DFT-PBEsol gives NiAu2Zn3(101) (P4/mmm) (8.6 Å film) an average DOS within approximately ±0.2 eV of the Fermi level of 0.321 states/eV per atom. DFT-r2SCAN predicts that LaZrSi(100) (P4/nmm) (6.4 Å film) has an average DOS within approximately ±0.2 eV of the Fermi level of 1.299 states/eV per atom. DFT-PBEsol gives the (10-10) surface of Sc3Rh2In3 (P-62m) (19.2 Å film) (remark: doubtful) an average DOS within approximately ±0.2 eV of the Fermi level of 0.601 states/eV per atom. DFT (LDA) predicts that Y5Cu4Ga(110) (P4/mmm) (4.9 Å film) (remark: doubtful) has an average DOS within approximately ±0.2 eV of the Fermi level of 1.206 states/eV per atom.